| Compound | Symmetry | Case | Theory | Remark | Result |
|---|---|---|---|---|---|
| ZrO2 | C2/m | lattice fixed to that of SnO2 | DFT (r2SCAN) | - | ⟨d_NN⟩ 2.038 Å; mean Zr-site bond distance (CN = 6) 2.076 Å |
| Gd3GaC | Pm-3m | - | WC | - | magnetic moment 4.26 μ_B/atom |
| Ba2Ca2BiTe2Br | I4/mmm | - | SCAN+rVV10 | - | theoretical band gap E_g 0.70 eV |
| Co7Al | Fm-3m | uniaxially strained by +1.5% along [001], zero transverse strain | DFT-PBEsol | - | lowest zone-center optical phonon frequency (negative if imaginary) 90.92 cm⁻¹ |
| V5Ge | Cmmm | - | PET-OMat-S (machine-learned potential) | - | atomic volume 13.5 Å³ per atom |
| cubic perovskite BaNbO3 | Pm-3m | - | DFT-PBEsol | - | formation energy per atom -2.96 eV/atom |
| FeIr2 | P-3m1 | - | SevenNet-l3i5 (machine-learned potential) | - | atomic volume 13.1 Å³ per atom |
| ScZrRhCu | F-43m | +0.75% biaxial strain parallel to (001) | hybrid DFT (HSE06) | without LO-TO splitting | maximum zone-center phonon frequency (no LO-TO splitting) 239 cm⁻¹ |
| In4NP2As | Pmm2 | - | OFR2 | - | average DOS within approximately ±0.4 eV of the Fermi level 0.041 states/eV per atom |
| chalcopyrite CuBSe2 | I-42d | -4.5% biaxial strain in the (100) plane, other dimensions held | HISS+SOC | - | lowest zone-center optical phonon frequency (negative if imaginary) 69.77 cm⁻¹ |
| Zr2CoSi2 | C2/m | +1.6% uniaxial strain along [010] | HISS | - | atomic volume 15.7 Å³ per atom |
| CaGeIn4O8 | R3m | - | DFT (r2SCAN) | without LO-TO splitting | maximum zone-center phonon frequency (no LO-TO splitting) 664 cm⁻¹ |
| CClN | Pmmn | at 3 GPa | HSE06+D3 | - | longest C bond length in the first coordination shell 1.156 Å; ΔV/V_0 -21.18 % |
| ordered BaTe0.75Se0.25 | Pm-3m | lattice fixed to that of Ba4PoTe3 | DFT (r2SCAN) | - | ⟨d_NN⟩ 3.549 Å; mean Se-site bond distance (CN = 6) 3.549 Å |
| HfPtPdCu | I-4m2 | +1.6% biaxial strain in the (001) plane | DFT (r2SCAN) | - | (001) out-of-plane strain -1.733 % |
| SnGeSi6 | P-42m | - | DFT-PBEsol | without LO-TO splitting | maximum zone-center phonon frequency (no LO-TO splitting) 465 cm⁻¹ |